1. AgCuCl$_{2}$ in R$\bar{3}$m: PET-MAD-S 1.6 (machine-learned potential) lowest optical-branch frequency at the BZ center (negative for an imaginary mode) 40.56 cm^-1
2. InGa2AlP4 in Pm, +1% biaxial strain in the (010) plane: GGA-PBE elastic strain energy 1.995 meV/atom, average in-plane stress (tensile positive) 1.529 GPa
3. 10H-ZnS, -1.6% biaxial strain parallel to (10$\bar{1}$0): GGA-PBEsol elastic strain energy 4.761 meV/atom, average in-plane stress (tensile positive) -2.253 GPa
4. Sr$_{2}$ZrHfO$_{6}$ in Amm2: GGA-PBEsol ρ$_{calc}$ 6.430 g/cm3, avg. NN distance r$_{NN}$ 2.158 angstrom, a-axis lattice constant 8.222 angstrom, b-axis length 5.810 angstrom, lattice parameter c 5.849 angstrom, average Hf-site bond length (4 nearest neighbors) 2.038 angstrom